First-principles data

At the r²SCAN level, YZrIrO6 (space group I4mm) shows an enthalpy of formation of -2.49 eV/atom.

At the r2SCAN+rVV10 level, trigonal Cr2SnTe5 (space group P3m1) shows an enthalpy of formation of -0.31 eV/atom.

At the r²SCAN level, orthorhombic LiB2C5N (space group Imm2) shows an enthalpy of formation of -0.39 eV/atom.

At the r²SCAN level, trigonal MnIr4Ge (space group P-3m1) shows an enthalpy of formation of -0.10 eV/atom.

According to r²SCAN, hexagonal Hf4NiB (space group P6_3/mmc) has an enthalpy of formation of -0.16 eV/atom.

At the r2SCAN+U+rVV10 level, triclinic MgCr(CO3)2 (space group P-1) shows an enthalpy of formation of -1.91 eV/atom.

According to r2SCAN+rVV10, triclinic Nb2OTe2 (space group P-1) has an enthalpy of formation of -1.16 eV/atom.

At the r2SCAN+U level, monoclinic Tl2NiGeO5 (space group P2/m) shows an enthalpy of formation of -1.00 eV/atom.

According to r2SCAN+rVV10, monoclinic Mn2Rh2S5 (space group C2/m) has an enthalpy of formation of -0.79 eV/atom.

At the r2SCAN+rVV10 level, FeInIrS5 (space group C2/m) shows an enthalpy of formation of -0.54 eV/atom.

According to r2SCAN+U, rhombohedral SrMnF6 (space group R-3) has an enthalpy of formation of -3.23 eV/atom.

At the r²SCAN level, trigonal Y2ScZrO5N (space group P31m) shows an enthalpy of formation of -3.50 eV/atom.

At the HSE level, orthorhombic YCu3O3 (space group Pnna) shows an enthalpy of formation of -1.62 eV/atom.

According to r2SCAN+U+rVV10, Pb3TiO4 (space group I4/mcm) has an enthalpy of formation of -1.81 eV/atom.

According to r²SCAN, BaPd3Si5 (space group Cm) has an enthalpy of formation of -0.44 eV/atom.

According to r²SCAN, trigonal In3Ti2N5 (space group P3) has an enthalpy of formation of -0.78 eV/atom.

At the r²SCAN level, orthorhombic Li3Co4Ni3Ga8 (space group Cmmm) shows an enthalpy of formation of -0.27 eV/atom.

At the r²SCAN level, monoclinic ScHf2N (space group P2/m) shows an enthalpy of formation of -1.08 eV/atom.

According to r2SCAN+rVV10, monoclinic CuRuO5 (space group P2/m) has an enthalpy of formation of -0.76 eV/atom.

According to r²SCAN, tetragonal ordered Fe3Ge0.5Si0.5 (space group P4/mmm) has an enthalpy of formation of -0.11 eV/atom.

At the r2SCAN+rVV10 level, CuTaWO7 (space group C2/m) shows an enthalpy of formation of -2.02 eV/atom.

At the r²SCAN level, orthorhombic Y2CoVN4 (space group Pmmm) shows an enthalpy of formation of -1.16 eV/atom.

At the r²SCAN level, monoclinic ordered In0.6Al0.4N (space group P2_1) shows an enthalpy of formation of -0.70 eV/atom.

At the HSE06+D3 level, PdCrSe3 (space group P2/m) shows an enthalpy of formation of -0.58 eV/atom.